| Formula | Space group | Method | Remark | Result | observed |
|---|---|---|---|---|---|
| CaI2 on GeS | - | r2SCAN+rVV10 with HSE06 band edges | - | barrier height for electrons going from GeS to CaI2 0.637 eV | - |
| orthorhombic Ni2Si(001)/cubic CoSi(110) junction | - | r2SCAN+rVV10 | - | ideal work of separation (W_sep) 3.72 J m⁻²; minimum interfacial distance 2.21 Å; CPD -0.592 eV | - |
| cubic ErNiSb(110) deposited on trigonal Te(10-10) | - | r2SCAN+rVV10 with HSE06 band edges | 4f levels left out | barrier height for holes going from ErNiSb to Te 0.266 eV; barrier height for electrons going from Te to ErNiSb 0.251 eV | - |
| tetragonal MoO2(101)/trigonal CaMg2As2(0001) junction | - | r2SCAN+rVV10 | - | minimum interfacial distance 1.99 Å; interfacial dipole 0.320 eV | - |
| Cr(110) bonded to K2NiF4-structured Sr2TiO4(001) | - | r2SCAN+rVV10 with HSE06 band edges | - | n-type barrier height 0.132 eV | - |
| face-centered cubic Au(111)/ferroelectric orthorhombic HfO2(210) interface | - | r2SCAN+rVV10 with HSE06 band edges | this method failed a lab check: a barrier's change between two metals on one substrate | n-type barrier height 3.24 eV; p-type barrier height 2.81 eV | Au on HfO2: Schottky barrier for electrons = 3.7 eV (ALD film on (100) Si, internal photoemission) |
| monolayer PtTe2 stacked on monolayer HfSSe | - | HSE06 with r2SCAN's spin-orbit shift | unreliable, as it has next to no gap | theoretical E_g(HfSSe) 1.41 eV; theoretical E_g(PtTe2) 0.646 eV | - |
| orthorhombic ZrGeTe4(010) deposited on tetragonal AlInP2(100) [zincblende (110)] | - | r2SCAN+rVV10 with HSE06 band edges | - | barrier height for holes going from ZrGeTe4 to AlInP2 0.428 eV; barrier height for electrons going from AlInP2 to ZrGeTe4 -1.12 eV | - |
| rhombohedral B6P(10-11) deposited on B3 AlSb(110) | - | r2SCAN+rVV10 with HSE06 band edges | - | barrier height for holes going from B6P to AlSb -1.32 eV; barrier height for electrons going from AlSb to B6P 0.327 eV | - |
| Ni(111) bonded to delafossite-structured CuAlO2(01−12) | - | r2SCAN+rVV10 | this method failed a lab check: a work of adhesion's change between two substrates | separation work 1.47 J m⁻²; adhesion work (no more than twice the surface energy of the metal) 1.47 J m⁻²; equilibrium contact angle 114 ° | - |
| Ba6SbP3 | I-42d | r2SCAN+rVV10 | - | ρ_calc 4.66 g/cc; energy relative to competing phases 30 meV per atom; cohesive energy of the solid 3.92 eV per atom | - |
| P21/c Pt5Se4(001) on Pm-3m Ca3PN(110) | - | r2SCAN+rVV10 with HSE06 band edges | this method failed a lab check: a barrier's change between two metals on one substrate | n-type barrier height 1.56 eV; p-type barrier height 0.0633 eV | - |
| cubic ZrOS(110)/orthorhombic LaInO3(100) junction | - | r2SCAN+rVV10 | - | ideal work of separation (W_sep) 1.95 J m⁻²; minimum interfacial distance 2.02 Å; interfacial dipole 1.29 eV | - |
| In(101) bonded to rhombohedral trifluoride-structured AlF3(11−20) | - | r2SCAN+rVV10 | this method failed a lab check: a work of adhesion's change between two substrates | separation work 0.190 J m⁻²; adhesion work (no more than twice the surface energy of the metal) 0.195 J m⁻²; equilibrium contact angle 129 ° | - |
| In(101) bonded to zircon-structured YVO4(100) | - | r2SCAN+rVV10 | this method failed a lab check: a work of adhesion's change between two substrates | separation work 0.480 J m⁻²; adhesion work (no more than twice the surface energy of the metal) 0.481 J m⁻²; equilibrium contact angle 94.0 ° | - |
| R3m MoS2(0001) on P63mc GaN(0001)A | - | r2SCAN+rVV10 | - | ideal work of separation (W_sep) 0.560 J m⁻²; minimum interfacial distance 1.61 Å; interfacial dipole 0.221 eV | - |